DFT results

| crystal | space group | system | method | result |
|---|---|---|---|---|
| AgYO₂ | P6₃/mmc | biaxially strained by -1.5% in the (112̄0) plane | PET-OMAD-S (machine-learned potential) | energy relative to the unstrained cell 5.848 meV/atom; mean in-plane stress, positive in tension -3.823 GPa |
| PbSnO3 | I4/m | -3% biaxial strain in the (001) plane | SevenNet-l3i5 (machine-learned potential) | energy relative to the unstrained cell 5.761 meV/atom; mean in-plane stress, positive in tension -1.790 GPa |
| zinc silicate-II | - | +4.5% [110]/[001] shear strain | MACE-MPA-0+D3(BJ) (machine-learned potential) | energy relative to the unstrained cell 4.725 meV/atom; shear stress 2.895 GPa |
| Ag4AlVO6 | F222 | +1% uniaxial strain along [010] | PET-OMat-S (machine-learned potential) | energy relative to the unstrained cell 0.141 meV/atom; uniaxial stress, positive in tension 0.401 GPa |
| Hf₂ZrTaO₈ | Amm2 | -4.5% [010] uniaxial strain | PET-OMat-S (machine-learned potential) | energy relative to the unstrained cell 16.21 meV/atom; uniaxial stress, positive in tension -10.41 GPa |
| TaMoS₄ | P3̄m1 | biaxially strained by -0.8% in the (101̄0) plane | PBE+D3(BJ) | energy relative to the unstrained cell 1.184 meV/atom; mean in-plane stress, positive in tension -1.142 GPa |
| KLiTe | P4/nmm | +1.5% biaxial strain in the (001) plane | PET-OMAD-S (machine-learned potential) | energy relative to the unstrained cell 1.395 meV/atom; mean in-plane stress, positive in tension 0.500 GPa |
| Nb5MoN6 | P-6m2 | -2% biaxial strain in the (0001) plane | CHGNet 0.3.0 (machine-learned potential) | energy relative to the unstrained cell 7.123 meV/atom; mean in-plane stress, positive in tension -6.208 GPa |
| open-framework silicon (Si24) | - | biaxially strained by -1.5% in the (100) plane | SevenNet-0 (machine-learned potential) | energy relative to the unstrained cell 3.965 meV/atom; mean in-plane stress, positive in tension -1.941 GPa |
| Na2HCl | R-3m | -2.4% biaxial strain in the (0001) plane | DFT (r2SCAN) | energy relative to the unstrained cell 4.878 meV/atom; mean in-plane stress, positive in tension -1.426 GPa |
| anatase-type zirconium oxide | - | -1% [001] uniaxial strain | DFT (PBEsol) | energy relative to the unstrained cell 0.637 meV/atom; uniaxial stress, positive in tension -1.276 GPa |
| Ga₄P₂SbAs | Cm | biaxially strained by -1.2% in the (001) plane | PET-OMAD-S (machine-learned potential) | energy relative to the unstrained cell 2.609 meV/atom; mean in-plane stress, positive in tension -1.505 GPa |
| K2SnBr6 | P21/c | -1% biaxial strain in the (001) plane | DFT (r2SCAN) | energy relative to the unstrained cell 0.328 meV/atom; mean in-plane stress, positive in tension -0.126 GPa |
| cubic indium(III) phosphide | F4̄3m | +3.6% [110]/[001] shear strain | GFN1-xTB (tight binding) | energy relative to the unstrained cell 3.625 meV/atom; shear stress 1.213 GPa |
| 10H-zinc(II) sulfide | - | +1.2% [0001] uniaxial strain | Stillinger-Weber (force field) | energy relative to the unstrained cell 0.570 meV/atom; uniaxial stress, positive in tension 0.756 GPa |
| Cu₂GaAlO₄ | P3̄m1 | +3% (0001) biaxial strain, out-of-plane dimension fixed | DFT (r2SCAN) | energy relative to the unstrained cell 20.34 meV/atom; mean in-plane stress, positive in tension 9.796 GPa |